Formula  Symmetry  System  Functional  Remark  Result
Na2AgSbCl6  R3  Mg at the Ag position, 1 out of 4  LDA  doubtful: it includes the strain energy of another functional's geometry  substitution energy -1.81 eV
SrPb2O2Cl2  C2/m  nanosheet, 3 ML  LDA  -  computed band gap 2.51 eV
Sc2ZrIn  I4/mmm  (100) surface plane, film 13.1 angstroms in thickness  vdW-DF-cx  doubtful: it includes the strain energy of another functional's geometry  surface energy 1.60 J/m²
Zr3TiMoC5  Cm  neutral Mo on the Zr site (site 1 of 3), 30-atom host supercell, chemical potentials taken from the elemental phases  PET-OMAD-S (machine-learned potential)  -  defect formation energy 1.86 eV
TiCu3  P6_3/mmc  Li at the Cu position, 1 out of 18  r2SCAN  -  lattice constant c 4.172 Å; mean distance from the doped site to its 12 nearest neighbours 2.646 Å; change in volume per atom 0.626 %
TiV  P4/nmm  Hf substituting for Ti, 1 in 16  LDA  -  density of states within about 0.4 eV of the Fermi level 1.583 states/eV per atom
MgTiCuIn  P4mm  -  HSE06  doubtful: it includes the strain energy of another functional's geometry  energy of formation -0.09 eV per atom
Sb2OSSe  C2/m  -  r2SCAN+D3(BJ)  -  mean electron mass 0.29 electron masses
Pt5Ni4  C2/m  (100) surface plane, film 8.0 angstroms in thickness  PBEsol  -  net moment 0.53 μB per atom
Zn2InSb2  P-3m1  (11-20) surface plane, film 8.6 angstroms in thickness  r2SCAN  -  mean distance to the nearest neighbour 2.738 Å; distance between the film's outermost nuclei 7.311 Å; shortest distance between two atoms 2.581 Å
Mn3IrSi  P2_13  (110) surface plane, film 8.8 angstroms in thickness  PBEsol  doubtful  mean distance to the nearest neighbour 2.407 Å; distance between the film's outermost nuclei 7.672 Å; shortest distance between two atoms 2.314 Å
RbAgI2  I-4m2  neutral Ag-site vacancy, 36-atom host supercell, chemical potentials taken from the elemental phases  PET-OMat-S+D3(BJ) (machine-learned potential)  -  defect formation energy 0.30 eV
Ru2CuAl3  P4/nmm  (100) surface plane, film 8.5 angstroms in thickness  v2-sregTM  -  density of states within about 0.2 eV of the Fermi level 0.489 states/eV per atom
Ir2Al3  P-3m1  neutral Ir-site vacancy, 45-atom simulation cell, Al-rich chemical potentials  SevenNet-0 (machine-learned potential)  -  defect formation energy -0.34 eV
ZnCdW2Se8  P2  -  PET-OMat-S (machine-learned potential)  -  energy of formation -0.17 eV per atom
beta-HgS  F-43m  vanadium at the Hg position, 1 out of 27  optPBE-vdW  doubtful: the moment doesn't fit the electron count, so bands are partly filled on this k-mesh  net spin moment of the cell 2.25 μB; largest spin moment on one atom 1.792 μB
TaRuGe  P-6m2  -  r2SCAN  -  density of states within about 0.2 eV of the Fermi level 0.462 states/eV per atom; mean Fermi velocity 6.278 10⁵ m/s
Ac2CoSnO6  C2/m  neutral O vacancy (5-fold site), 30-atom cell  PBEsol  not the ground state  net spin moment of the cell 9 μB; largest spin moment on one atom 2.477 μB
CaFe2Al3  Cmcm  neutral interstitial N atom, periodic cell with 24 atoms  HSE12s  -  density of states within about 0.4 eV of the Fermi level 0.304 states/eV per atom; spin polarisation near the Fermi level -10.26 %; net spin moment of the cell 19.16 μB; largest spin moment on one atom 2.799 μB
ordered PtS1.25Te0.75  Pm  -  rev-vdW-DF2  -  density of states within about 0.4 eV of the Fermi level 0.237 states/eV per atom
Ca2Ta2O7  C2/m  Hf at the Ta position, 1 out of 6  r2SCAN  -  net spin moment of the cell 1 μB; largest spin moment on one atom 0.407 μB
ordered MgSe0.5Te0.5  P3m1  (11-20) surface plane, film 13.2 angstroms in thickness  HSE06  -  ionization potential 6.36 eV
ordered Ge0.125Si0.875  P-4m2  P at the Si position (site 3 of 8), 3.57% P-doped  HSE06  -  computed widest gap near the Fermi level 0.589 eV; computed gap between filled and empty levels 0.000 eV
A15 V3Si  Pm-3n  Ru at the vanadium position, 1 out of 24  r2SCAN  -  lattice constant a 4.674 Å; mean distance from the doped site to its 14 nearest neighbours 2.726 Å; change in volume per atom -0.271 %